Simulation summary

Formula	Space group	Case	Method	Remark	Result
AlIr	Pm-3m	Y diffusion via vacancies, substituting for Ir, as a complex with a vacant Ir site	r²SCAN	-	QTAIM (Bader) net atomic charge of Y at the saddle point 1.46 e; Y magnetic moment at the saddle point 0 Bohr magnetons; relaxation volume at the saddle point 18.0 Å^3; d$_{min}$(Y-Al) at the TS 2.73 Å; d$_{min}$(Y-Ir) at the TS 2.76 Å
Ni$_{3}$Si	Pm-3m	Y diffusion via vacancies, substituting for Ni, as a complex with a vacant Ni site	r²SCAN	-	QTAIM charge of Y in the ground-state configuration 1.56 e; m_Y, lowest-energy state 0 Bohr magnetons; ΔV$_{rel}$ (ground state) 12.9 Å^3; closest Y-Ni contact in the lowest-energy structure 2.45 Å; closest Y-Si contact in the lowest-energy structure 2.62 Å
ordered Hf$_{0.5}$Zr$_{0.5}$O$_{2}$	Pc	H$_\text{i}$-Y$_\text{Hf}$ complex, polar orthorhombic phase, Hf and Zr in alternate (001) planes, charge 0, atom: Y with 7 O at 2.15 to 2.34 Å, part of the defect	r²SCAN	-	ground-state Bader charge of Y 2.24 e
a-SiO$_{2}$ with one OH per six Si and one extra Y atom	-	net charge +1, mean of per-cell minimum-energy sites	r²SCAN	the glass is a bond-switching model	atoms-in-molecules (AIM) charge on Y 2.29 e; spin moment of the whole cell (N↑ − N↓) 0.0 Bohr magnetons
an extra Y atom in amorphous Ta75Si25	-	relaxed from the largest voids, mean over sites	r²SCAN	a learned potential made the glass	Bader charge of Y at the saddle point of the lowest-barrier hop 1.15 e; V$_{Bader}$(Y) at the lowest-barrier saddle point 14.7 Å^3; magnetic moment of Y at the easiest hop's saddle 0 Bohr magnetons; shortest interatomic distance to Y at the saddle point of the minimum-barrier jump 2.62 Å
corundum (Al$_{2}$O$_{3}$)	-	Y$_\text{Al}$-Ga$_\text{Al}$ complex, charge -2, atom: Y with 6 O at 2.15 to 2.21 Å and 1 Ga at 2.60 Å, part of the defect	r²SCAN	-	ground-state Bader charge of Y 2.05 e
Y substituted at the Ni position in non-crystalline Ni$_{50}$Ta$_{50}$	-	average over sites	r²SCAN	a learned potential made the glass	atoms-in-molecules (AIM) charge on Y 1.25 e; volume of the Bader basin of Y 13.4 Å^3; Y magmom 0 Bohr magnetons; shortest interatomic distance from Y 2.50 Å
wurtzite AlN	-	v$_\text{N}$-Y$_\text{Al}$ complex, charge +3, atom: Y with 4 N at 2.14 to 2.83 Å, part of the defect	r²SCAN	-	ground-state Bader charge of Y 1.92 e
bixbyite Y$_{2}$O$_{3}$	-	H$_\text{i}$-Hf$_\text{Y}$ complex, defect charge 0, at the Y position coordinated by 6 oxygen atoms at 2.28 Å	r²SCAN	-	Q_Y (Bader, single atom at r = 4.9 Å from the defect centre) 2.20 e